DFT results

| Formula | Space group | Case | Functional | Remark | Result |
|---|---|---|---|---|---|
| TlCdBr3 | Pnma | - | r²SCAN+rVV10 | without LO-TO splitting | top zone-centre optical mode 174 cm-1 |
| Ag2HgSiTe3Se | Cm | holes in the valence band | r²SCAN with spin–orbit coupling | The undoped crystal's own electrons and holes change the coefficient by 10 μV/K or more up to 10¹⁸ per cm³ at 600 K and up to 10¹⁹ at 900 K, and the second set's often at heavier doping and lower temperature too. Those values, of which some even have their sign reversed, hang on the gap, and on giving electrons and holes the same relaxation time. r2SCAN usually makes a gap too narrow. HSE06 gives these bands a gap of 0.83 eV | peak τ-scaled power factor σS²/τ at 300 K 6.9 ×10¹⁰ W/(m K² s); peak τ-scaled power factor σS²/τ at 600 K 22 ×10¹⁰ W/(m K² s); peak τ-scaled power factor σS²/τ at 900 K 38 ×10¹⁰ W/(m K² s) |